Crystal  Symmetry  System  Functional  Remark  Result
tetragonal Cs<sub>2</sub>SrMgBi<sub>2</sub>  P-4m2  -  HSE06  -  unit-cell edge length a 5.395 Å; unit-cell edge length c 9.167 Å; ρ 4.952 g cm⁻³; ⟨d<sub>NN</sub>⟩ 3.524 Å; average distance between Sr and its 4 nearest neighbours 3.243 Å
tetragonal HfZr<sub>2</sub>CN<sub>2</sub>  I4/mmm  -  r2SCAN+rVV10  -  density of electronic states g(E) within roughly 0.2 eV on either side of the Fermi level 0.251 states/eV per atom
BiGaO3  Pmc21  (010) surface, 5.9 Å film  PBEsol  -  E<sub>surf</sub> 1.0 J/m²
monoclinic potassium hexafluoroarsenate(001) slab  C2/m  16.8 Å film  HSE06  -  calculated minimum direct band gap 8.359 eV
Zr2PbC  P63/mmc  (11-20) surface, 5.1 Å film  HSEsol  -  calculated band gap 0.0 eV
Pd6Au5Ag  P2/m  (001) surface, 6.9 Å film  r²SCAN  -  density of electronic states g(E) within roughly 0.2 eV on either side of the Fermi level 0.710 states/eV per atom
monoclinic CaY<sub>2</sub>HfAs<sub>4</sub>  P2/m  -  AM05  -  density of electronic states g(E) within roughly 0.4 eV on either side of the Fermi level 0.175 states/eV per atom
rhombohedral KRhSe<sub>2</sub>(11-20) slab  R-3m  7.7 Å film  PBEsol  -  EA 3.5 eV
hexagonal LaTaSi<sub>3</sub>(11-20) slab  P6<sub>3</sub>/mmc  9.3 Å film  r²SCAN  -  ⟨d<sub>NN</sub>⟩ 2.545 Å; distance between the top and bottom atomic planes of the slab 8.556 Å; shortest interatomic distance d<sub>min</sub> 2.346 Å
monoclinic MgZn<sub>2</sub>Se<sub>2</sub>Te  P2<sub>1</sub>  neutral H interstitial (H<sub>i</sub>), 24-atom cell  r²SCAN  doubtful: the moment doesn't fit the electron count, so bands are partly filled on this k-mesh  total magnetic moment per cell 0.556 μ_B; max. atomic spin moment m<sub>s</sub> 0.103 μ_B
orthorhombic Pt<sub>3</sub>Pd<sub>13</sub>  Amm2  neutral Pd vacancy defect (Vac<sub>Pd</sub>) (site 7 of 7), 32-atom cell  HSE06  -  density of electronic states g(E) within roughly 0.4 eV on either side of the Fermi level 1.144 states/eV per atom
monoclinic SnPt<sub>3</sub>S<sub>4</sub>Se<sub>4</sub>  Cm  two-dimensional crystal, 1 layer  LDA  doubtful  EA 5.1 eV
hexagonal FePd<sub>3</sub>  P6<sub>3</sub>/mmc  Co substitutional on Fe (Co<sub>Fe</sub>), 1 in 6  r²SCAN  -  density of electronic states g(E) within roughly 0.4 eV on either side of the Fermi level 0.738 states/eV per atom; spin polarization near the Fermi level -46.17 %; total magnetic moment per cell 24.21 μ_B; max. atomic spin moment m<sub>s</sub> 3.565 μ_B
thortveitite (scandium disilicate)  C2/m  Bi substitutional on Si (Bi<sub>Si</sub>), 1 in 8  HSE06  doubtful: it includes the strain energy of another functional's geometry  substitution energy 8.9 eV
hexagonal Ta<sub>3</sub>AlC<sub>2</sub>  P6<sub>3</sub>/mmc  Mg substitutional on Al (Mg<sub>Al</sub>), 25% Mg  r2SCAN+SOC  -  density of electronic states g(E) within roughly 0.4 eV on either side of the Fermi level 0.274 states/eV per atom
YB6  Pm-3m  Ru substituting for Y, 1 in 8  TM  -  density of electronic states g(E) within roughly 0.4 eV on either side of the Fermi level 0.119 states/eV per atom